crystal, symmetry, case, method, remark, substitution energy E_sub [eV]
Ti5P3 (titanium phosphide), "P63/mcm, #193", "tantalum replacing titanium (5-fold site), 1 in every 20 substituted", optPBE-vdW, doubtful: it includes the strain energy of another functional's geometry, 0.81
PtS (platinum sulfide), "P42/m, #84", "hafnium replacing platinum (site 1 of 3), 1 in every 16 substituted", BLYP, doubtful: it includes the strain energy of another functional's geometry, -1.92
Ga2Al3O8 (gallium aluminum oxide), "C2/m, #12", "sulfur replacing oxygen (site 1 of 3), 1 in every 16 substituted", r2SCAN meta-GGA, -, 4.67
1T-TaS2, P-3m1, "In substituting for Ta, 1 in 9", MACE-MPA-0 (machine-learned potential), doubtful: it includes the strain energy of another functional's geometry, 2.60
MgBaK2P2O8, "P-3m1, #164", "tin replacing phosphorus, 1 in every 6 substituted", DFT (PBEsol), -, 7.41
Ga3AlNAs3, Pmm2, "Ti substituting for Ga (site 3 of 3), 1 in 12", SOGGA11, doubtful: it includes the strain energy of another functional's geometry, -1.93
Fe5Ga, C2/m, "Zn substituting for Ga, 1 in 4", DFT (PBEsol), -, 0.60
Nb3Si2 (niobium silicide), "P4/mbm, #127", "zinc replacing niobium (6-fold site), 1 in every 18 substituted", PET-OMat-S (machine-learned potential), -, 2.35
TiTaPtAl3, Amm2, "Au substituting for Pt, 1 in 6", DFT (PBEsol), -, 0.83
CaScZn4, F-43m, "Lu substituting for Sc, 1 in 4", r2SCAN meta-GGA, -, 0.02
B3Si, Imma, "Tl substituting for Si (site 1 of 2), 1 in 16", HSE06 hybrid DFT, doubtful: the cell isn't fully relaxed, 3.00
Al7GaN7As, "Pm, #6", "indium replacing aluminum (site 1 of 7), 1 in every 14 substituted", revTPSS, doubtful: it includes the strain energy of another functional's geometry, 2.78
NbCoSi (niobium cobalt silicide), "P4/nmm, #129", "gallium replacing silicon, 1 in every 8 substituted", SOGGA, doubtful: it includes the strain energy of another functional's geometry, 1.44
Au4Ag7, P-6m2, "Pt substituting for Au (11-fold site), 1 in 16", r2SCAN+D3(BJ), -, 0.06
Hf3Zr2TiN6 (hafnium zirconium titanium nitride), "P-3m1, #164", "oxygen replacing nitrogen (site 2 of 3), 1 in every 24 substituted", r2SCAN+D3(BJ), doubtful: it includes the strain energy of another functional's geometry, -1.18
Y2Pd3AgAl4, C222, "In substituting for Pd (4-fold site), 1 in 9", PET-MAD-S 1.6 (machine-learned potential), -, 0.72
Hf3Si2 (hafnium silicide), "P4/mbm, #127", "ruthenium replacing hafnium (4-fold site), 1 in every 24 substituted", r2SCAN meta-GGA, -, 0.42
MgPd7Te2 (magnesium palladium telluride), "Fmmm, #69", "iodine replacing tellurium, 1 in every 6 substituted", GAM, doubtful: it includes the strain energy of another functional's geometry, 0.81
Zn3HgSe2Te2, "P3m1, #156", "indium replacing zinc (next to 4 Se), 1 in every 12 substituted", HSE06 hybrid DFT, doubtful: it includes the strain energy of another functional's geometry, 1.16
ZnBi2O4 (zinc bismuth oxide), "C2/m, #12", "lead replacing bismuth, 1 in every 8 substituted", DFT-LDA, doubtful: it includes the strain energy of another functional's geometry, 0.86
Sr5CaO6 (strontium calcium oxide), "C2/m, #12", "sulfur replacing oxygen (site 2 of 2), 1 in every 24 substituted", r2SCAN+D3(BJ), -, 2.39
Hf-Nb-Al compound Hf3NbAl8, "Cm, #8", "gallium replacing aluminum (site 2 of 4), 1 in every 24 substituted", WC, doubtful: it includes the strain energy of another functional's geometry, -0.02
SrGaSi (strontium gallium silicide), "I41md, #109", "yttrium replacing strontium, 1 in every 10 substituted", DFT (PBEsol), -, -0.66
KCd2Zn2As3 (potassium cadmium zinc arsenide), "R-3m, #166", "selenium replacing arsenic (4-fold site), 1 in every 12 substituted", r2SCAN meta-GGA, doubtful, 0.01
Ta6AlGe (tantalum aluminum germanide), "Pm-3, #200", "arsenic replacing germanium, 1 in every 4 substituted", r2SCAN meta-GGA, -, -0.20
Rh-Cu-Al compound RhCuAl2, "Fm-3m, #225", "lead replacing aluminum, 1 in every 16 substituted", r2SCAN+SOC, -, 3.05
Ba2BiNbO6 (barium bismuth niobium oxide), "C2/c, #15", "strontium replacing barium (site 2 of 2), 1 in every 8 substituted", optB88-vdW, doubtful: it includes the strain energy of another functional's geometry, 0.08
HfSnPt2Se8 (hafnium tin platinum selenide), "P2/m, #10", "rhodium replacing platinum (site 2 of 2), 1 in every 4 substituted", HSE06 hybrid DFT, doubtful: it includes the strain energy of another functional's geometry, 0.05
Al4Ga4Te3Se5, "P3m1, #156", "antimony replacing tellurium (site 1 of 3), 1 in every 9 substituted", PBEsol+D3, doubtful: it includes the strain energy of another functional's geometry, 1.18
La3Ir2PtSn3, P31m, "Ga substituting for Sn, 1 in 9", HSE06 hybrid DFT, doubtful: it includes the strain energy of another functional's geometry, 0.38
1T-ZrTe2, -, "iron replacing zirconium, 1 in every 9 substituted", HSE06 hybrid DFT, doubtful: it includes the strain energy of another functional's geometry, 3.33
Sc-Ti-Ir compound ScTiIr, "P31m, #157", "tungsten replacing titanium, 1 in every 9 substituted", DFT (PBEsol), -, 1.03